Calculated properties

Q: What does rev-vdW-DF2 give for MoO2(HBr)(NH)Br* → MoO2(NH)Br* + HBr* on the Mo/N-terminated β-Mo2N(001) surface (remark: this method puts whole depositions too far uphill; the program warned about an electronic state)?
A: The reaction energy with each species adsorbed separately is -0.30 eV.

Q: What does r2SCAN with HSE06 band edges + a polaron self-interaction correction give for a Nb substitutional on In in ZnInGaO4 (space group R3m, no. 160) (in the growth that favours it most, with chemical potentials relative to the elements of -2.75 eV for Nb and -0.02 eV for In) (remark: not checked against measurements)?
A: The formation energy (charge +1, Fermi level at VBM) is -1.92 eV.

Q: What does HSE06 hybrid DFT give for the Ir interstitial in α-quartz SiO2 (net spin 2 μB at charge +1 and 1 μB at charge 0, in a metastable form at charge +1)?
A: The configuration-coordinate difference ΔQ between the q = +1 and q = 0 equilibrium geometries is 8.78 amu^½ Å and the maximum displacement of any atom between the q = +1 and q = 0 geometries is 0.52 Å.

Q: What does ωB97M-V//ωB97X-D3(BJ) give for the gas-phase dissociation ScMe2⁺ → ScMe⁺ + CH3 (remark: not checked against measurements)?
A: The fragmentation energy at 0 K is 2.65 eV.

Task: estimate the ωB97M-V//r2SCAN+rVV10 result for AlMe2Cl adsorbed on Si0.5Ge0.5(100)-(2×1), with one Cl on each dimer atom (coverage 0.82 per nm², intact) (remark: not checked against measurements; one random arrangement of the alloy; at best metastable, as a reacted form is lower in r2SCAN+rVV10).
Answer: ΔE_ads relative to ½ [Al(CH3)2Cl]2(g) 0.09 eV

Task: estimate the CCSD(T)//ωB97X-D3(BJ) result for gaseous GaH(NEtMe) (name: (ethylmethylamido)hydridogallium) (remark: not checked against measurements).
Answer: ionization energy without geometry relaxation 7.52 eV, AIE 6.30 eV, electron affinity (vertical) 0.78 eV, AEA 1.36 eV and vertical electron detachment energy of the anion 1.72 eV

Task: estimate the RPBE result for ReBe2 (space group P63/mmc) (remark: not checked against measurements).
Answer: Sharvin conductance per unit area through the (0001) plane 0.862 ×10¹⁵ S/m², Sharvin conductance per unit area through the (10-10) plane 0.698 ×10¹⁵ S/m², Sharvin conductance per unit area through the (11-20) plane 0.698 ×10¹⁵ S/m², Sharvin conductance per unit area through the (10-11) plane 0.754 ×10¹⁵ S/m² and orientation-averaged ballistic conductance per unit area 0.773 ×10¹⁵ S/m²

Task: estimate the PBE0-D3(BJ) result for the gas-phase reaction B(NEtMe)3 + H2S → B(NEtMe)2(SH) + HNEtMe.
Answer: magnitude of the imaginary frequency at the transition state 128 cm-1, d_TS(S-H), breaking bond 2.174 Å, d_TS(B-N), breaking bond 1.590 Å, N-H distance of the forming bond at the TS 1.052 Å and B-S distance of the forming bond at the TS 2.747 Å

Task: estimate the r2SCAN on r2SCAN+rVV10 geometries result for the reaction Si-O + H2O → Si-OH + H-O of one molecule with one Si-O bond in non-crystalline Si4O5N2 (at one 1.62 Å bond picked as typical, with the attacked Si bonded to 3 O and 1 N, and the leaving O to 2 Si at an angle of 124° to the bond) (remark: barely checked against measurements; a learned potential made the glass; probably about 0.2 eV too low, to judge by coupled cluster on molecules; the attacked bond doesn't fully break; a higher saddle may lie on the way).
Answer: TS energy (relative to the isolated molecule and bare glass) 1.54 eV and transition-state energy above the molecule's lowest state beside the bond 1.88 eV

Task: estimate the CCSD(T)//ωB97X-D3(BJ) result for the gas-phase dissociative ionization e⁻ + BH2(tBu) → BH(tBu)⁺ (rearranged) + H + 2 e⁻ (remark: not checked against measurements).
Answer: thermodynamic energy threshold E_thr at 0 K 10.44 eV

Task: estimate the harmonic transition-state theory on rev-vdW-DF2 result for CH3CH(ads) → CH3C(ads) + H(ads) on Si-terminated IrSi(011) (axes b < a < c) (remark: this method missed its lab check on barriers).
Answer: log10 of the forward rate constant in s⁻¹ at 200 °C 2.3, log10 of the forward rate constant in s⁻¹ at 300 °C 4.2, log10 of the forward rate constant in s⁻¹ at 400 °C 5.6 and log10 of the backward rate constant in site⁻¹ s⁻¹ at 300 °C and unit coverages 7.2

Task: estimate the transition-state theory on optB88-vdW//r2SCAN+rVV10 result for Hf(NO3)4 adsorbed on pristine (100) surface of TiN (1.16 nm² cell, gas at 10 Pa) (remark: not checked against measurements; a lower, reacted state exists; the adsorbed molecule has a nearly broken bond).
Answer: base-10 logarithm of the equilibrium fractional coverage of the intact adsorbate at 250 °C, without reactions 0.0

Task: estimate the BEEF-vdW on rescaled rev-vdW-DF2 geometries result for Sn-doped ferromagnetic Co(0001) (one Co site substituted, 1.9 Å below the surface) (remark: the same calculation in rev-vdW-DF2 missed its lab check on pure metals).
Answer: substitution energy (Sn taken from solid α-Sn, Co returned to ferromagnetic solid Co) 1.05 eV and seg. energy (ref. like site at depth 4.0 Å, negative favors this site) 0.20 eV

Q: What does r2SCAN ΔSCF on r2SCAN+rVV10 geometries give for an In atom (in CH3In; bonded to C, and to 4 Mo of the surface) of reacted InMe3 (split into CH3In (on Mo) and 2 × CH3 (on Mo)) on bare Mo(110) slab (coverage 0.89 per nm²) (remark: its lab check passed, but had no case like this; its calibration, in a metal, may not carry over; other products may be lower)?
A: The In 3d5/2 core-level binding energy (CLBE, Fermi-level reference, aligned to one measured peak) is 443.43 eV.

Q: What does B2GP-PLYP-D3(BJ)//ωB97X-D3(BJ) give for the gas-phase ion-pair dissociation e⁻ + GaF2 → GaF⁺ + F⁻ + e⁻ (remark: not checked against measurements)?
A: The thermodynamic energy threshold E_thr at 0 K is 10.08 eV.

Task: estimate the r2SCAN+rVV10//rev-vdW-DF2 result for the reaction CH3C(N)NC* → CH3CN* + CN* on Ir(111) (remark: the same calculation in rev-vdW-DF2 missed its lab check).
Answer: E_a from the adsorbed reactant 0.95 eV